Within r2SCAN, Tl2RbAsF6 (Fm-3m) is found to have a volume of 19.9 Å³ per atom. Within MACE-MPA-0 (machine-learned potential), Pt<sub>3</sub>Ni<sub>4</sub>Ge<sub>4</sub> (P3m1) (+0.8% [0001] uniaxial strain) is found to have a volume of 14.5 Å³ per atom. Within TM, TiNbWRu3 (P4mm) is found to have a volume of 15.0 Å³ per atom. Within r2SCAN, CdGa<sub>4</sub>Sb<sub>4</sub>Se (R3m) ((0001) biaxial strain, ε = +0.8%) is found to have a volume of 29.2 Å³ per atom. Within PET-MAD-S 1.6 (machine-learned potential), Ca3Mg6BiSb2As3 (P31m) is found to have a volume of 26.0 Å³ per atom. MoRh<sub>2</sub>Pt (Pmm2) was studied in MACE-MPA-0 (machine-learned potential), where its volume equals 14.8 Å³ per atom. Hf<sub>2</sub>VPt (P4/mmm) was studied in LDA, where its volume equals 16.8 Å³ per atom. Sr<sub>2</sub>Ti<sub>2</sub>P<sub>2</sub>OF<sub>2</sub> (I4/mmm) was studied in PBEsol, where its volume equals 16.6 Å³ per atom.